| Formula | Symmetry | System | Theory | Remark | a$_{iso}$(⁹¹Zr) [MHz] |
|---|---|---|---|---|---|
| zircon (O$_4$SiZr) | - | defect pair of a vacant O site and O-site F (VO–FO), charge -2, spin 1/2, about Cs symmetry, nucleus: Zr with 6 O at 2.11 to 2.33 Å and 1 F at 2.26 Å, 3.38 Å from the atom with the most spin | PBEsol on HSE06 geometries | hardly checked against measurements for such a metal; much of the isotropic part may be the PAW potential's error; the isotropic part is numerically unsure by about 3 MHz; the orbital term is left out, and may be large; the isotropic part lacks core polarization | 12.8 |
| monoclinic O$_2$Zr | P2$_1$/c, No. 14 | Zr-site Be (BeZr), charge -1, spin 1/2, about C1 symmetry, nucleus: Zr with 7 O at 2.03 to 2.38 Å, 2.12 Å from the atom with the most spin | HSE | this charge is never the stable one; the isotropic part is numerically unsure by about 3 MHz; the isotropic part lacks core polarization | 21.0 |
| HfZrO4 | Pc | Al on Hf's site next to Ta on Hf's site, polar orthorhombic phase, Hf and Zr in alternate (001) planes, charge -1, spin 1/2, about C1 symmetry, nucleus: Zr with 7 O at 2.02 to 2.31 Å, 3.43 Å from the atom with the most spin | DD-PBE0 on HSE06 geometries | hardly checked against measurements for such a metal; the isotropic part is numerically unsure by about 3 MHz; the isotropic part lacks core polarization | -6.32 |